Calculated properties

* V3B2 (P4/mbm, no. 127), (101)-oriented surface, 7.9 Å film: r2SCAN surface energy per unit area 4.05 J/m^2
* CuSr2Ba (R-3m, no. 166), (11-20)-oriented surface, 6.5 Å film: SevenNet-l3i5 (machine-learned potential) surface energy per unit area 0.22 J/m^2
* Hf4CN (Cmmm, no. 65), W on the Hf site (next to 2 C and 1 N), 1 in 16: LAK electronic density of states near the Fermi level (within about 0.4 eV) 0.377 states/eV per atom
* scandium monogermanide (I4_1/amd, no. 141), (001)-oriented surface, 10.0 Å film: HISS (remark: doubtful: it includes the strain energy of another functional's geometry) surface energy per unit area 1.07 J/m^2
* copper(II) metasilicate (Pmma, no. 51), Sc on the Cu site, 12.5% Sc: rVV10 (remark: not the ground state) net spin magnetic moment per cell 6 μ_B, largest local spin magnetic moment μ_spin 0.634 μ_B
* calcium zirconium oxide (R3c, no. 161), (11-20)-oriented surface, 11.3 Å film: HSEsol ionization potential (IP) 6.95 eV
* Li2ClBr (P-4m2), Te substituting for Br, 1 in 8: r2SCAN net spin magnetic moment per cell 0.999 μ_B, largest local spin magnetic moment μ_spin 0.443 μ_B
* La5CSe4 (I4, no. 79), S on the Se site, 1 in 12: r2SCAN electronic density of states near the Fermi level (within about 0.4 eV) 0.454 states/eV per atom
* Mn5Ge3 (Im-3m): rVV10 formation enthalpy 0.06 eV per atom
* GaInBAs3 (P1, no. 1), neutral In-on-Ga antisite defect (site 1 of 2), 24-atom cell: HSE06 computed max. energy gap near EF 0.623 eV, computed occupied-unoccupied gap 0.623 eV
* Bi2SrBa2 (P-3m1, no. 164): MACE-MPA-0 (machine-learned potential) formation enthalpy -0.88 eV per atom
* InBaP (Pnma, no. 62), Sb on the P site, 1 in 8: PET-OMat-S (machine-learned potential) ΔE_sub 0.32 eV
* Y2Mg (Cmcm, no. 63), (001)-oriented surface, 5.4 Å film: r2SCAN surface energy per unit area 0.95 J/m^2
* RuLiO3 (R-3c, no. 167), (11-20)-oriented surface, 5.1 Å film: HSE06 (remark: doubtful: it includes the strain energy of another functional's geometry) surface energy per unit area 1.04 J/m^2
* Al2GaAs3 (Pmn2_1, no. 31), (100)-oriented surface, 6.0 Å film: HSE06 computed lowest direct bandgap 1.294 eV
* Cu3Sc3SiGe2 (P31m, no. 157), Zn on the Cu site, 1 in 9: r²SCAN+SOC (remark: doubtful: it includes the strain energy of another functional's geometry) ΔE_sub 0.24 eV
* Zr8C3N4 (C2/m, no. 12): PBEsol electronic density of states near the Fermi level (within about 0.4 eV) 0.259 states/eV per atom
* A15 SnTa3, Ru on the Sn site, 1 in 8: PBEsol ΔE_sub -0.30 eV
* YZrZn2 (P4/mmm): HISS electronic density of states near the Fermi level (within about 0.2 eV) 0.553 states/eV per atom, average Fermi velocity 3.388 10⁵ m/s
* VCsSSe2 (P-1, no. 2): PBEsol net magnetization 0.10 μB per atom
* V2TiSi6 (C222, no. 21), Fe on the vanadium site, 1 in 8: HSE06 electronic density of states near the Fermi level (within about 0.4 eV) 0.267 states/eV per atom
* SnY2C (R-3m, no. 166), (11-20)-oriented surface, 3.6 Å film: PBEsol electronic density of states near the Fermi level (within about 0.2 eV) 0.436 states/eV per atom
* WCo6Mn6Ge5 (P-62m, no. 189), far pair: HISS electronic density of states near the Fermi level (within about 0.4 eV) 0.229 states/eV per atom, spin polarization near the Fermi level -27.26 %, largest local spin magnetic moment μ_spin 3.835 μ_B
* Hf4SiP (P4/mcc, no. 124): r2SCAN cell length a 6.443 Å, c 5.222 Å, density ρ 11.84 g/cm^3, nearest-neighbor distance averaged over all atoms 2.695 Å, shortest interatomic distance d_min 2.611 Å
* AgPt (Pmmn, no. 59), (010)-oriented surface, 7.1 Å film: HSEsol+SOC (remark: doubtful: it includes the strain energy of another functional's geometry) surface energy per unit area 1.43 J/m^2
* 2H-barium nickel trioxide, Se on the Ni site, 1 in 6: r2SCAN cell length a 5.665 Å, c 4.870 Å, mean dopant–neighbour distance over the 6 closest atoms 1.809 Å, volume change per atom 2.637 %
* SrMg2Ag9 (C2/m), In substituting for Ag (site 1 of 3), 1 in 27: HSE06 electronic density of states near the Fermi level (within about 0.4 eV) 0.305 states/eV per atom
* AgPtY (Cmcm, no. 63), (010)-oriented surface, 9.5 Å film: r2SCAN nearest-neighbor distance averaged over all atoms 2.781 Å, slab thickness between the outermost nuclei 7.909 Å, shortest interatomic distance d_min 2.734 Å
* Zn6Ni5Ir (Cmmm, no. 65): r2SCAN computed electronic band gap 0.00 eV
* Nowotny–Juza lithium zinc arsenide, neutral As vacancy, 48-atom cell: HSE06 (remark: doubtful) computed max. energy gap near EF 1.349 eV, net spin magnetic moment per cell 0.999 μ_B; vs expt.: undoped LiZnAs (F-43m): band gap = 1.5 eV (direct)
* AuMg2 (Pnma, no. 62), neutral interstitial Mg, 24-atom cell, Mg-rich: PBEsol+D3(BJ) (remark: doubtful: it includes the strain energy of another functional's geometry) E_f 0.96 eV
* GaPd2Ba (Pmmn, no. 59): PBEsol lowest ω_opt(Γ) (< 0 if imaginary) 54.27 cm^-1